Relaxed structures from a DFT study of the aqueous cleavage of the Si-N bond of Si(NH2)2(OH)-N(SiH3)2 (a cluster model of silicon nitride) by H2PO4⁻; 3 further explicit waters

They can include metastable forms and fragments. Learned potentials proposed many of the starting structures.

The reactants' complex (19 H, 3 N, 8 O, 1 P and 3 Si atoms, charge -1, singlet), relaxed in B3LYP-D4 in a continuum of water:
34
pbc="F F F"
N -2.245 0.659 -0.504
Si -1.172 -0.428 0.304
N -0.207 0.603 1.315
O -0.15 -1.21 -0.705
N -2.041 -1.709 1.074
Si -3.326 -1.356 2.196
Si -1.609 -3.374 0.773
O 1.926 0.237 -1.395
P 1.963 1.751 -1.479
O 1.177 2.243 -2.777
O 3.318 2.397 -1.525
O 1.147 2.355 -0.247
O -1.222 1.186 -3.074
O 4.892 1.76 0.602
O 3.265 -0.549 0.942
H -3.185 0.328 -0.721
H -1.589 0.975 -2.17
H 0.638 1.684 0.326
H 0.546 0.135 1.823
H 0.636 -0.679 -1.028
H -4.652 -1.76 1.66
H -3.115 -2.07 3.48
H -3.337 0.105 2.448
H -1.778 -3.752 -0.651
H -2.537 -4.203 1.587
H -0.219 -3.679 1.189
H -1.145 0.328 -3.518
H -2.303 1.615 -0.151
H 3.903 0.197 0.946
H 0.264 1.83 -2.887
H 5.77 1.538 0.259
H 4.362 2.02 -0.197
H 2.739 -0.371 0.131
H -0.715 1.194 1.976

The products' complex (19 H, 3 N, 8 O, 1 P and 3 Si atoms, charge -1, singlet), relaxed in B3LYP-D4 in a continuum of water:
34
pbc="F F F"
N -0.821 1.313 -2.644
Si 0.261 0.962 -1.408
N 0.651 -0.831 -1.398
O 1.668 1.708 -1.663
N -1.583 -2.121 0.163
Si -3.096 -1.794 -0.621
Si -0.956 -3.682 0.587
O -0.423 1.18 0.041
P -0.115 1.027 1.663
O -0.505 2.376 2.241
O 1.389 0.749 1.766
O -0.974 -0.133 2.116
O 2.798 2.641 0.499
O 0.848 4.468 1.262
O 2.565 -1.312 0.617
H -1.769 0.944 -2.662
H -0.493 1.579 -3.57
H 0.913 -1.19 -2.324
H -0.167 -1.385 -1.063
H 2.167 2.102 -0.875
H -4.244 -1.739 0.323
H -3.024 -0.487 -1.319
H -3.35 -2.871 -1.61
H -1.582 -4.26 1.808
H 0.502 -3.569 0.837
H -1.201 -4.611 -0.543
H 2.388 1.923 1.057
H -1.337 -1.39 0.869
H 2.29 -2.134 1.05
H 2.241 3.422 0.726
H 1.074 5.043 2.008
H 0.324 3.714 1.661
H 2.129 -0.579 1.142
H 1.433 -1.065 -0.735

An intermediate (19 H, 3 N, 8 O, 1 P and 3 Si atoms, charge -1, singlet), relaxed in B3LYP-D4 in a continuum of water:
34
pbc="F F F"
N -1.864 0.743 0.055
Si -0.42 -0.006 0.658
N -1.584 -1.621 1.094
O 0.518 -1.142 -0.131
N -0.025 0.175 2.366
Si -1.043 1.182 3.336
Si 1.441 -0.546 2.938
O 2.321 0.386 -1.352
P 1.59 1.685 -1.025
O 0.721 2.125 -2.306
O 2.445 2.859 -0.661
O 0.547 1.381 0.109
O -1.375 0.519 -2.771
O -0.23 -2.027 -2.72
O 2.128 -0.91 -3.682
H -2.791 0.419 0.32
H -1.689 0.547 -1.833
H -2.35 -1.413 1.741
H -1.021 -2.352 1.536
H 1.301 -0.735 -0.588
H -2.444 0.681 3.343
H -0.54 1.19 4.731
H -1.085 2.584 2.841
H 2.613 -0.128 2.126
H 1.379 -2.032 2.888
H 1.67 -0.137 4.345
H -1.04 -0.403 -2.872
H -1.856 1.755 -0.054
H 1.942 -0.27 -4.385
H -0.026 1.498 -2.539
H -0.06 -1.877 -1.765
H 0.606 -1.722 -3.146
H 2.225 -0.363 -2.854
H -2.004 -2.043 0.26

An intermediate (19 H, 3 N, 8 O, 1 P and 3 Si atoms, charge -1, singlet), relaxed in B3LYP-D4 in a continuum of water:
34
pbc="F F F"
N -0.68 -0.398 2.71
Si 0.161 -0.323 1.23
N 1.678 -1.247 2.006
O 1.057 1.008 0.851
N -1.519 0.574 0.362
Si -3.068 -0.279 0.619
Si -1.525 2.348 0.572
O 0.051 -1.518 0.084
P 0.052 -1.662 -1.54
O -0.397 -3.075 -1.822
O -0.922 -0.585 -2.041
O 1.492 -1.367 -1.982
O 2.005 1.246 -1.636
O 3.465 -1.752 -0.229
O -0.302 1.753 -3.144
H -1.517 0.127 2.936
H -0.256 -0.782 3.55
H 2.397 -1.408 1.275
H 2.124 -0.717 2.761
H 1.401 1.136 -0.078
H -3.623 0.176 1.914
H -2.839 -1.735 0.625
H -3.999 0.09 -0.472
H -0.624 2.975 -0.41
H -2.913 2.818 0.33
H -1.157 2.68 1.962
H 1.438 -2.167 2.388
H -1.297 0.352 -0.645
H 1.286 1.636 -2.181
H 1.907 0.272 -1.826
H 2.742 -1.633 -0.909
H 4.073 -1.014 -0.381
H -0.151 1.621 -4.091
H -0.54 0.85 -2.788

An intermediate (19 H, 3 N, 8 O, 1 P and 3 Si atoms, charge -1, singlet), relaxed in B3LYP-D4 in a continuum of water:
34
pbc="F F F"
N 2.932 1.914 -0.187
Si 1.289 0.946 0.28
N 0.334 2.263 -0.231
O 1.924 0.731 1.78
N 1.583 -0.334 -0.88
Si 1.486 -0.004 -2.582
Si 1.653 -1.993 -0.359
O 0.022 -0.154 3.306
P -1.123 -0.292 2.319
O -1.66 -1.702 2.171
O -2.197 0.772 2.456
O -0.368 0.029 0.836
O -2.514 -2.838 -0.069
O -2.082 -0.312 -1.04
O -3.821 1.23 0.4
H 3.071 2.735 0.411
H 2.982 2.243 -1.156
H -0.674 2.291 -0.121
H 0.714 3.139 -0.575
H 1.29 0.367 2.464
H 1.978 -1.204 -3.306
H 0.107 0.282 -3.05
H 2.331 1.162 -2.948
H 1.845 -2.063 1.105
H 0.422 -2.748 -0.714
H 2.79 -2.68 -1.025
H -1.782 -3.387 -0.39
H 3.746 1.31 -0.043
H -4.681 0.828 0.591
H -2.182 -2.448 0.791
H -1.016 -0.109 0.046
H -2.32 -1.251 -0.847
H -3.261 1.057 1.212
H -2.816 0.222 -0.644
